crystal; symmetry; system; method; remark; result
Mn2CoNi; P4/mmm; (110) surface, 4.0 Å film; PW91; -; "density of states within about 0.2 eV of the Fermi level 1.168 states/eV per atom; spin polarisation near the Fermi level 24.54 %; largest spin moment on one atom 3.467 μB"
TaNbN; P4/nmm; (100) surface, 7.8 Å film; PBE+rVV10L; -; density of states within about 0.2 eV of the Fermi level 0.751 states/eV per atom
NiTeSe; P3m1; (11-20) surface, 9.3 Å film; DFT-r2SCAN; -; density of states within about 0.2 eV of the Fermi level 0.440 states/eV per atom
AuVZn₂(110) surface; P4/mmm; film thickness 7.7 Å; PW91; -; density of states within about 0.2 eV of the Fermi level 0.532 states/eV per atom
B₂ScV(100) surface; Pmn2₁; film thickness 4.6 Å; DFT-PBEsol; -; density of states within about 0.2 eV of the Fermi level 0.576 states/eV per atom
CuTi; -; film, in (001) orientation,, roughly 12 Å in thickness, outermost Ti sites occupied by W; DFT-PBE; -; density of states within about 0.2 eV of the Fermi level 0.924 states/eV per atom
TiNb2CN2; P-3m1; (10-10) surface, 8.1 Å film; DFT-PBE; -; density of states within about 0.2 eV of the Fermi level 0.527 states/eV per atom
GaNb₂Rh(110) surface; Pmmm; film thickness 4.6 Å; DFT-PBE; -; density of states within about 0.2 eV of the Fermi level 1.118 states/eV per atom
Mo₂NbTi(010) surface; Imm2; film thickness 8.8 Å; DFT-PBE; -; density of states within about 0.2 eV of the Fermi level 1.092 states/eV per atom
AgAl; R-3m; -; DFT (LDA); -; density of states within about 0.2 eV of the Fermi level 0.299 states/eV per atom
CoMo(101) surface; P4/mmm; film thickness 8.5 Å; DFT-r2SCAN; -; density of states within about 0.2 eV of the Fermi level 1.133 states/eV per atom
Ge₂SbV(112̄0) surface; R3m; film thickness 5.4 Å; DFT-PBEsol; -; density of states within about 0.2 eV of the Fermi level 0.506 states/eV per atom
PdNiSn2; Pmn21; -; DFT-PBEsol; -; density of states within about 0.2 eV of the Fermi level 0.265 states/eV per atom
TaNbWC3; Imm2; (010) surface, 4.4 Å film; RPBE; -; density of states within about 0.2 eV of the Fermi level 0.497 states/eV per atom
CdZn(112̄0) surface; P6̄m2; film thickness 5.8 Å; DFT-PBE; -; density of states within about 0.2 eV of the Fermi level 0.453 states/eV per atom
InTe; Fm-3m; (110) surface, 13.1 Å film; DFT (LDA); doubtful; density of states within about 0.2 eV of the Fermi level 0.482 states/eV per atom
InNi₂Sb; Pmn2₁; -; vdW-DF; doubtful: it relaxed to a cell whose proportions differ from the given one's by over 8%; density of states within about 0.2 eV of the Fermi level 0.418 states/eV per atom
B₂FeNi(100) surface; Pmn2₁; film thickness 9.2 Å; DFT-PBE; doubtful; density of states within about 0.2 eV of the Fermi level 0.416 states/eV per atom
Fe₂Ni; -; film, in (101̄0) orientation,, ≈10-Å-thick layer, film plane {211} in the underlying cubic frame; DFT-PBE; -; "density of states within about 0.2 eV of the Fermi level 1.055 states/eV per atom; spin polarisation near the Fermi level -63.22 %; largest spin moment on one atom 2.815 μB"
Al₂CuNi; P4/mmm; -; AM05; -; "density of states within about 0.2 eV of the Fermi level 0.225 states/eV per atom; mean Fermi velocity 8.780 10⁵ m/s"
aluminium antimonide; R3̄m; free-standing 2D crystal, 2-layer-thick film; r²SCAN+D3(BJ); -; density of states within about 0.2 eV of the Fermi level 0.470 states/eV per atom
AuLi₂P(0001) surface; P6₃/mmc; film thickness 11.7 Å; r²SCAN+SOC; -; density of states within about 0.2 eV of the Fermi level 0.081 states/eV per atom
fluorite-type Al₂Cu(110) surface; -; film thickness 4.0 Å; rev-vdW-DF2; doubtful: the k-mesh, or the interpolation on it, may be too coarse; density of states within about 0.2 eV of the Fermi level 0.434 states/eV per atom
MoNiPt(100) surface; Imm2; film thickness 4.0 Å; DFT-PBEsol; -; density of states within about 0.2 eV of the Fermi level 1.209 states/eV per atom
iron diantimonide; -; film, in (010) orientation,, roughly 13 Å in thickness, outermost Sb sites occupied by Sn; DFT-PBEsol; -; "density of states within about 0.2 eV of the Fermi level 0.631 states/eV per atom; largest spin moment on one atom 1.354 μB"
indium monoantimonide(100) surface; Imm2; film thickness 16.8 Å; DFT-PBE; doubtful; density of states within about 0.2 eV of the Fermi level 0.392 states/eV per atom
tantalum(IV) selenide; P6₃/mmc; free-standing 2D crystal, 2-layer-thick film; DFT (LDA); -; density of states within about 0.2 eV of the Fermi level 0.819 states/eV per atom
nickel monohydride; -; film, in (001) orientation,, ~11 Å thick; DFT-PBEsol; doubtful; density of states within about 0.2 eV of the Fermi level 0.479 states/eV per atom
Mo₃W(0001) surface; R3̄m; film thickness 3.6 Å; DFT-PBEsol; -; density of states within about 0.2 eV of the Fermi level 1.467 states/eV per atom
Ge₂Ru₂Th(100) surface; I4/mmm; film thickness 6.4 Å; DFT-r2SCAN; -; density of states within about 0.2 eV of the Fermi level 0.803 states/eV per atom
MgCu2O3; Pmmn; (010) surface, 4.8 Å film; DFT-PBE; -; "density of states within about 0.2 eV of the Fermi level 0.724 states/eV per atom; largest spin moment on one atom 0.235 μB"
AsCs₂PZr; Immm; -; DFT (LDA); -; density of states within about 0.2 eV of the Fermi level 1.124 states/eV per atom